Simulation summary

DFT-r2SCAN gives CoBiS (Pmn2₁, orthorhombic) a volume per atom of 18.2 Å3/atom.

DFT-r2SCAN gives TiHfWC₃ (Imm2, orthorhombic) a volume per atom of 10.9 Å3/atom.

r2SCAN+rVV10 predicts that HfSnS4 (C2/c) has a wavenumber of the lowest-lying optical phonon at the Brillouin zone centre (negative if imaginary) of 46.71 1/cm.

GAM predicts that ScPtCoIn (F-43m) has a magnetic moment per atom of 0.28 μB per atom.

DFT-r2SCAN gives Hg₂ZnCd₃Se₆ (P1, triclinic) a formation energy from the elements of -0.60 eV/atom.

r2SCAN+D3(BJ) gives Al₄GeO₈ (C2/m, monoclinic) (under uniaxial strain of +2% in the [100] direction) a calculated energy gap of 4.78 eV.

PET-MAD-S 1.6 (machine-learned potential) predicts that HfCuGaAl (Pmmm) has an incompressibility of 111 GPa.

MACE-MPA-0+D3(BJ) (machine-learned potential) gives Sr₂AlNbO₆ (I4/m, tetragonal) (under uniaxial strain of +2.4% in the [110] direction) a volume per atom of 12.1 Å3/atom.

PET-OMat-S (machine-learned potential) predicts that La₂RhPd (Amm2, orthorhombic) (remark: without LO-TO splitting) has a highest optical phonon frequency at Γ of 123 1/cm.

DFT-r2SCAN predicts that Ag₂HgSnS₂Se₂ (Fmm2, orthorhombic) has a volume per atom of 26.4 Å3/atom.

GAM predicts that Mg₂In₂Br₅Cl (I4/mmm, tetragonal) has a θD from the mean sound velocity of 191.5 K.

DFT-PBEsol gives RbVOBr₂Cl₂ (C2, monoclinic) an incompressibility of 7 GPa.

DFT-PBEsol gives KSnS₃ (P-1, triclinic) (-4.5% (001) biaxial strain, out-of-plane dimension fixed) a wavenumber of the lowest-lying optical phonon at the Brillouin zone centre (negative if imaginary) of 64.60 1/cm.

GAM gives Hg₃ZnSe₄ (I-42m, tetragonal) a GH of 15.17 GPa, an E_VRH of 39.97 GPa, an elastic modulus C11 of 48.50 GPa, an elastic modulus C12 of 30.38 GPa, an elastic modulus C13 of 30.33 GPa and an elastic modulus C33 of 48.44 GPa.

PET-OMAD-S+D3(BJ) (machine-learned potential) predicts that Al₂CS (P-4m2, tetragonal) (remark: without LO-TO splitting) has a highest optical phonon frequency at Γ of 735 1/cm.

DFT-r2SCAN predicts that BaSrPd₄Sn₄ (P-1, triclinic) has a volume per atom of 24.6 Å3/atom.